Calculated properties

* Zr4RhGa (I422), (100) surface, 16.6 Å film: HSE12 electronic density of states near the Fermi level (within about 0.2 eV) 0.536 states/eV per atom
* Ta$_5$In (C2/m), Zr atom occupying a Ta lattice site (site 1 of 3), 1 in every 20 substituted: r²SCAN electronic density of states near the Fermi level (within about 0.4 eV) 0.807 states/eV per atom
* NbSnS3Se (Ima2): HSE06 (remark: doubtful: it includes the strain energy of another functional's geometry) ΔE$_f$ -0.67 eV per atom
* Ba3Ag4Sn2 (C2/m), (001) surface, 9.3 Å film: r²SCAN electronic density of states near the Fermi level (within about 0.2 eV) 0.687 states/eV per atom
* K2H2SSe (P-1): r²SCAN energy at which optical absorption first reaches 10 per micrometre 4.553 eV, reflectivity at 589 nm 8.402 %, 589 nm refractive index 1.816, extinction coefficient k at 589 nm 0.000, 193 nm refractive index 1.813, extinction coefficient k at 193 nm 0.470
* FeBi$_2$O$_6$ (P4$_2$/mnm), Ti atom occupying a Bi lattice site, 1 in every 8 substituted: r²SCAN substitution energy -6.41 eV
* ScZnCrO$_4$ (Imma): GGA-PBEsol lattice parameter a 5.862 Å, unit-cell edge length b 6.121 Å, c-axis lattice parameter 8.465 Å
* SrAgGa6 (P4/mmm): rMS-RPBEl ΔE$_f$ -0.29 eV per atom
* RuIr2Co2, (0001) film, about 10 Å thick (on the ordered crystal's own axes), with Ag for the outermost Ir: r²SCAN (remark: doubtful) vacuum work function 4.63 eV
* BaCaTe4 (P4/nbm), Sc substituting for Ca, 1 in 8: LDA (remark: doubtful: it includes the strain energy of another functional's geometry) substitution energy 0.77 eV
* (110)-oriented Zr$_4$VCN$_4$ surface (I4mm), 4.5 Å slab: r²SCAN specific surface energy 1.57 J/m²
* PtTiNb$_2$S$_8$ (P3m1): r2SCAN+D3(BJ) electronic density of states near the Fermi level (within about 0.4 eV) 0.350 states/eV per atom
* K$_2$CdGeO$_4$ (I$\bar{4}$), Pb atom occupying a Ge lattice site, 1 in every 4 substituted: r²SCAN lattice parameter a 5.975 Å, c-axis lattice parameter 7.678 Å, mean dopant-site bond length (CN = 4) 2.062 Å, volumetric strain based on volume per atom 3.399 %
* Ta4VN5 (P-6m2): BEEF-vdW electronic density of states near the Fermi level (within about 0.4 eV) 0.101 states/eV per atom
* NiS$_2$ (P2$_1$/c): r2SCAN+rVV10 average interlayer distance d 3.553 Å
* Ag$_7$Al (Fm$\bar{3}$m), Tl atom occupying an Al lattice site, 1 in every 4 substituted: AM05 (remark: doubtful: it includes the strain energy of another functional's geometry) substitution energy 0.70 eV
* NiFe$_2$Se$_4$ (C2/m): BEEF-vdW calculated energy gap 0.00 eV
* rock-salt TaC (Fm$\bar{3}$m), Pt atom occupying a Ta lattice site, 1 in every 16 substituted: LDA electronic density of states near the Fermi level (within about 0.4 eV) 0.364 states/eV per atom
* (100)-oriented trirutile Ta$_2$VO$_6$ surface, 9.5 Å slab: GGA-PBEsol (remark: not the ground state) maximum site-projected spin moment 1.791 μB
* In$_4$Si (P$\bar{1}$): HISS electronic density of states near the Fermi level (within about 0.4 eV) 0.351 states/eV per atom
* hexagonal Pd$_2$Ge, Al atom occupying a Pd lattice site (4-fold site), 5.56% Al doping: GGA-PBEsol electronic density of states near the Fermi level (within about 0.4 eV) 0.218 states/eV per atom
* (11$\bar{2}$0)-oriented RbNaHg$_2$Br$_6$ surface (R$\bar{3}$), 10.7 Å slab: vdW-DF2 (remark: doubtful: the cells may differ in a second way, such as a distortion that only some of them made, so their differences needn't come from the stated change) ionisation energy 7.00 eV
* (110)-oriented Hf$_2$MoPd surface (P4/mmm), 9.3 Å slab: r²SCAN vacuum work function 4.24 eV
* Ta6WC7 (C2/m): r²SCAN mean atomic volume 11.0 Å^3/atom